Task: estimate the MACE-MPA-0+D3(BJ) (machine-learned potential) result for AgMn2InTe4 in I-42m (+1.5% biaxial strain in the (001) plane).
Answer: min. optical phonon freq. at Γ (imag. as negative) 35.02 cm-1

Task: estimate the HSE06 result for Pd₅TlAs in P4/mmm.
Answer: min. optical phonon freq. at Γ (imag. as negative) 77.73 cm-1

Q: What does BEEF-vdW give for InPd₂Zn in Fm-3m?
A: The min. optical phonon freq. at Γ (imag. as negative) is 104.3 cm-1.

Task: estimate the HSE06+D3(BJ) result for W₂S in P4/nmm.
Answer: min. optical phonon freq. at Γ (imag. as negative) 69.78 cm-1

Task: estimate the MACE-MPA-0 (machine-learned potential) result for HfLu₂MgO₆ in R3.
Answer: min. optical phonon freq. at Γ (imag. as negative) 112.2 cm-1

Task: estimate the HSE06 result for Al₃Ga₄PAs₆ in R3m (+1.5% uniaxial strain along [0001]).
Answer: min. optical phonon freq. at Γ (imag. as negative) 38.88 cm-1

Task: estimate the MACE-MPA-0 (machine-learned potential) result for Ni5Sn in Cmmm.
Answer: min. optical phonon freq. at Γ (imag. as negative) 121.8 cm-1

Q: What does r2SCAN give for Y₂TeH₄ in R-3m?
A: The min. optical phonon freq. at Γ (imag. as negative) is 107.4 cm-1.

Task: estimate the r2SCAN result for NbAlCa₂O₆ in I4/m.
Answer: min. optical phonon freq. at Γ (imag. as negative) -104.1 cm-1, average ε∞ 4.250, polarization-averaged long-wavelength refractive index 2.062 and Δn (ne − no) 0.025

Q: What does PBEsol give for Mn₃Si in Pm-3m (on the lattice of Mn3Ge)?
A: The min. optical phonon freq. at Γ (imag. as negative) is 217.5 cm-1.

Task: estimate the PBEsol result for TaTiCrRu in P4mm.
Answer: min. optical phonon freq. at Γ (imag. as negative) 129.4 cm-1

Q: What does PBEsol give for InAlLa₂Mg₄O₂ in I4/mmm?
A: The min. optical phonon freq. at Γ (imag. as negative) is -57.79 cm-1.

Task: estimate the r2SCAN result for cubic Laves phase Cr₂Nb (-0.8% uniaxial strain along [001]).
Answer: min. optical phonon freq. at Γ (imag. as negative) 196.4 cm-1

Task: estimate the HSE06 result for Mo₂CrTa₃ in P4/mmm.
Answer: min. optical phonon freq. at Γ (imag. as negative) 41.67 cm-1

Q: What does HSE06 give for CoRuTa in P6₃/mmc?
A: The min. optical phonon freq. at Γ (imag. as negative) is 96.86 cm-1.

Task: estimate the SevenNet-0 (machine-learned potential) result for ZnRhIr₂ in I-4m2.
Answer: min. optical phonon freq. at Γ (imag. as negative) 108.2 cm-1